Calculated properties

NbVC (C2/m), neutral C vacancy (next to 4 Nb and 2 V), 36-atom cell, from the pure elements / MACE-MPA-0 (machine-learned potential) / ΔEf 1.9 eV
MgZr₂Pt₂ (P4/mbm), neutral Mg vacancy, 30-atom cell, from the pure elements / DFT (PBEsol) / ΔEf 2.4 eV
Y8As3Te4Se (R-3m), neutral Se interstitial, 32-atom cell, from the pure elements / HSE06 hybrid DFT (remark: doubtful: it includes the strain energy of another functional's geometry) / ΔEf 1.2 eV
LaRu₂GeSi (I4mm), neutral Ge on the Si site, 25-atom cell, from the pure elements / PET-MAD-S 1.6 (machine-learned potential) / ΔEf 0.5 eV
CaMg₅Sc₄ (P4/mmm), neutral Sc on the Mg site (site 1 of 3), 40-atom cell, from the pure elements / DFT-LDA (remark: doubtful: it includes the strain energy of another functional's geometry) / ΔEf 0.5 eV
Pt6ZnSb (Fm-3m), neutral Zn vacancy, 32-atom cell, from the pure elements / r2SCAN+rVV10 (remark: doubtful) / ΔEf 2.1 eV
WPd12In3 (P4/mmm), neutral In-on-Pd antisite (site 1 of 5), 32-atom cell, from the pure elements / PET-MAD-S 1.6 (machine-learned potential) / ΔEf 0.7 eV
In5AlAs4Sb2 (P3m1), neutral In vacancy (site 2 of 5), 36-atom cell, from the pure elements / SevenNet-0 (machine-learned potential) / ΔEf 2.1 eV
TlHgInCl₆ (P312), neutral In interstitial, 27-atom cell, from the pure elements / DFT (PBEsol) / ΔEf 0.4 eV
Mg₈Pd₂Sn₃ (Cmmm), neutral Mg vacancy (7-fold site), 26-atom cell, from the pure elements / HSE06 hybrid DFT (remark: doubtful: it includes the strain energy of another functional's geometry) / ΔEf 1.2 eV
Fe11Ge5 (Pm-3m), neutral Fe-on-Ge antisite (site 2 of 3), 32-atom cell, Ge-rich / r2SCAN-L (remark: doubtful: it includes the strain energy of another functional's geometry) / ΔEf 0.2 eV
BaCaMgTe₃ (Cmcm), neutral Ca on the Mg site, 36-atom cell, from the pure elements / DFT (PBEsol) / ΔEf -0.6 eV
ScVP₂O₈ (C2/m), neutral O vacancy (site 2 of 3), 36-atom cell, from the pure elements / r2SCAN meta-GGA / ΔEf 4.7 eV
Ca₃Au₄Zn₂In₂ (P-3m1), neutral In on the Au site (3-fold site), 33-atom cell, from the pure elements / HSE06 hybrid DFT (remark: doubtful: it includes the strain energy of another functional's geometry) / ΔEf 0.8 eV
ZrNiSi (Imm2), neutral Zr interstitial, 24-atom cell, from the pure elements / DFT (PBEsol) / ΔEf 4.2 eV
Mn₆CN₂ (P-31m), neutral Mn vacancy, 27-atom cell, from the pure elements / HSE06 hybrid DFT (remark: doubtful: it includes the strain energy of another functional's geometry) / ΔEf 0.9 eV